First-principles data

With r2SCAN meta-GGA, we obtain for rubidium yttrium sulfide (RbYS2) in P-3m1 (on the lattice of RbScS2) a mean distance to the nearest neighbour of 2.826 Å and a mean distance from the Y site to its 6 nearest neighbours of 2.698 Å. Calculations on titanium platinum phosphide (TiPt5P) in P4/mmm (on the lattice of ScPt5P) with r2SCAN meta-GGA yield a mean distance to the nearest neighbour of 2.567 Å and a mean distance from the Ti site to its 12 nearest neighbours of 2.803 Å. With r2SCAN meta-GGA, we obtain for Cs5H3F2 in C2/m (+2.4% biaxial strain in the (001) plane, other dimensions held) a mean distance to the nearest neighbour of 3.077 Å, a shortest distance from Cs to its first shell of neighbours of 3.035 Å and a longest distance from Cs to its first shell of neighbours of 3.218 Å. Calculations on TeSe2 in C2 (-2.25% biaxial strain in the (010) plane, other dimensions held) with r²SCAN+D3(BJ) (remark: doubtful: two programs disagree under rev-vdW-DF2) yield a mean distance to the nearest neighbour of 2.487 Å, a shortest distance from Se to its first shell of neighbours of 2.430 Å and a longest distance from Se to its first shell of neighbours of 2.601 Å. With r2SCAN meta-GGA, we obtain for ZrNbW2Ge2 in P4mm (on the lattice of ZrNbV2Ge2) a mean distance to the nearest neighbour of 2.624 Å and a mean distance from the W site to its 8 nearest neighbours of 2.633 Å. With r²SCAN+rVV10, we obtain for Sn2PbGeSe2Te2 in Pm (+1.6% biaxial strain in the (001) plane, other dimensions held) a mean distance to the nearest neighbour of 2.765 Å, a shortest distance from Te to its first shell of neighbours of 2.721 Å and a longest distance from Te to its first shell of neighbours of 3.712 Å. Calculations on gallium tin antimonide (GaSnSb) in P-3m1 (+3% uniaxial strain along [1-100], other dimensions held) with r2SCAN meta-GGA yield a mean distance to the nearest neighbour of 2.672 Å, a shortest distance from Sb to its first shell of neighbours of 2.744 Å and a longest distance from Sb to its first shell of neighbours of 2.840 Å. With r2SCAN meta-GGA, we obtain for GeSe2O6 in P2_1/c (+1% biaxial strain in the (100) plane, other dimensions held) a mean distance to the nearest neighbour of 1.735 Å, a shortest distance from O to its first shell of neighbours of 1.711 Å and a longest distance from O to its first shell of neighbours of 1.898 Å.